DFT results

* CdPo (110) surface (F4̄3m), film thickness 9.5 Å: DFT (r2SCAN) average nearest-neighbor distance 2.874 Å, film thickness measured between the outermost atomic centers 7.687 Å, shortest nearest-neighbor distance 2.868 Å
* Y2GeCl2 (P-3m1), sheet, 2 layers: HSE06+D3 average nearest-neighbor distance 2.819 Å, out-of-plane distance between the outermost atoms 15.72 Å, average layer-to-layer distance 9.385 Å
* VNiGa (P63/mmc), (11-20) surface, 6.2 Å film: DFT (r2SCAN) average nearest-neighbor distance 2.442 Å, film thickness measured between the outermost atomic centers 4.551 Å, shortest nearest-neighbor distance 2.333 Å
* Pt₂SnBi (001) surface (Pmmn), film thickness 14.8 Å: DFT (r2SCAN) average nearest-neighbor distance 2.747 Å, film thickness measured between the outermost atomic centers 13.34 Å, shortest nearest-neighbor distance 2.686 Å
* NbMoCr2C2 (P4mm), (110) surface, 4.3 Å film: DFT (r2SCAN) average nearest-neighbor distance 2.022 Å, film thickness measured between the outermost atomic centers 2.495 Å, shortest nearest-neighbor distance 1.963 Å
* MgScPt (P-62m), (10-10) surface, 18.4 Å film: DFT (r2SCAN) average nearest-neighbor distance 2.702 Å, film thickness measured between the outermost atomic centers 16.77 Å, shortest nearest-neighbor distance 2.592 Å
* RhNiCuGa (110) surface (F4̄3m), film thickness 10.2 Å: DFT (r2SCAN) average nearest-neighbor distance 2.482 Å, film thickness measured between the outermost atomic centers 8.379 Å, shortest nearest-neighbor distance 2.423 Å
* Pu2Rh2In (P4/mbm), (100) surface, 7.4 Å film: DFT (PBEsol) average nearest-neighbor distance 2.702 Å, film thickness measured between the outermost atomic centers 6.115 Å, shortest nearest-neighbor distance 2.672 Å
* LaIn₃Bi₂ (001) surface (C2/c), film thickness 18.4 Å: DFT (r2SCAN) average nearest-neighbor distance 3.117 Å, film thickness measured between the outermost atomic centers 16.62 Å, shortest nearest-neighbor distance 2.983 Å
* PbO₂, (110)-oriented film, ca. 9 Å thick, outermost oxygen exchanged for sulfur: DFT (PBEsol) average nearest-neighbor distance 2.142 Å, out-of-plane distance between the outermost atoms 9.774 Å, distance from a substituted site to the nearest host atom in the film 2.446 Å
* Bi₅SbS₂Te₇ (Cm), two-dimensional crystal, 2-layer: r2SCAN+D3(BJ) average nearest-neighbor distance 2.942 Å, out-of-plane distance between the outermost atoms 18.05 Å, average layer-to-layer distance 10.36 Å
* MgY₂S₃, (100)-oriented film, parent-cubic {110} orientation, thickness of about 8 Å, with replacement of the outermost yttrium by lanthanum: DFT (PBEsol) average nearest-neighbor distance 2.604 Å, out-of-plane distance between the outermost atoms 6.137 Å, distance from a substituted site to the nearest host atom in the film 2.764 Å
* MgPtNiAl (110) surface (F4̄3m), film thickness 12.8 Å: DFT (r2SCAN) average nearest-neighbor distance 2.559 Å, film thickness measured between the outermost atomic centers 11.26 Å, shortest nearest-neighbor distance 2.460 Å
* ZrCo₂P₂ (112̄0) surface (P3̄m1), film thickness 7.3 Å: DFT (r2SCAN) average nearest-neighbor distance 2.231 Å, film thickness measured between the outermost atomic centers 5.641 Å, shortest nearest-neighbor distance 2.100 Å
* Fe2Pd8Al (C2/m), (001) surface, 17.4 Å film: DFT (PBEsol) average nearest-neighbor distance 2.599 Å, film thickness measured between the outermost atomic centers 16.60 Å, shortest nearest-neighbor distance 2.464 Å
* NiIn₃ (100) surface (P4₂/mnm), film thickness 6.8 Å: DFT (PBEsol) average nearest-neighbor distance 2.594 Å, film thickness measured between the outermost atomic centers 5.237 Å, shortest nearest-neighbor distance 2.406 Å